Re2Mo2S5Se3, sheet by PBEsol+SOC (remark: doubtful) → E_vac − E_CBM 4.3 eV
ordered Cs₀.₅Rb₁.₅HBr (I4/mmm) by DFT (LDA) → incompressibility 17 GPa
MoTe₄Br (P1̄), at 2 GPa by r2SCAN+D3(BJ) (remark: doubtful) → orientationally averaged effective hole mass (harmonic average) 0.645 m0
InAuO (P4/mmm) by DFT-PBEsol (remark: doubtful) → mean NN distance 2.338 angstrom, a-axis lattice constant 3.314 angstrom, c-axis lattice parameter 4.671 angstrom, ⟨d⟩ from the Au site to its 4 NNs 2.344 angstrom
HfMo₃S₈ (P6̄m2) by DFT-PBE (remark: doubtful: it includes the strain energy of another functional's geometry) → E_f -0.9 eV/atom
K₂TaBiO₆ (P4/mmm), at 4 GPa by DFT-PBEsol → mean atomic volume 13 Å^3/atom
hexagonal InGaO₃, -3% biaxial strain in the (11-20) plane by PET-OMat-S (machine-learned potential) → strain energy 16.31 meV/atom, average in-plane stress (σ_xx + σ_yy)/2 (tensile > 0) -7.132 GPa
SnNbS₂Se₂ (P3m1) by optB88-vdW → mean atomic volume 23 Å^3/atom
CaAl₂ (Fd3̄m), on the lattice of CaPd2 by DFT-PBEsol → DOS within ~0.2 eV of E_F 0.448 states/eV per atom
InSb3Te6 (Cm), +1.8% shear strain between [001] and [010] by PBE+D3(BJ) → DOS within ~0.2 eV of E_F 0.102 states/eV per atom, strain energy 0.652 meV/atom, shear stress component 0.371 GPa
cubic perovskite YAlO3 (Pm-3m) by DFT-PBE → E_f -3.2 eV/atom [experiment: YAlO3 (perovskite, Pnma): formation enthalpy -1813.4 kJ/mol (298 K)]
Ti₅Nb (Pmmm), -2.4% biaxial strain in the (010) plane by DFT-PBE (remark: doubtful) → strain energy 2.192 meV/atom
ordered Ga₀.₅Al₀.₅As₀.₅Sb₀.₅ (P3m1), +2% biaxial strain in the (0001) plane by PET-OMAD-S (machine-learned potential) (remark: without LO-TO splitting) → highest optical phonon frequency at Γ 304 cm-1
AlInO₃ (R3c), at 5 GPa by DFT-PBE → mean atomic volume 10 Å^3/atom
thortveitite-type In₂Si₂O₇, +1% biaxial strain in the (001) plane by HSE06@PBE → theoretical VBM–CBM gap 4.6 eV
InI₃, isolated sheet by rSCAN → average electron effective mass 1.29 m0